r2SCAN gives Cu2GeSeS2 (space group Cmc21, no. 36) a shear modulus G of 34 GPa and a modulus of elasticity in tension of 89 GPa.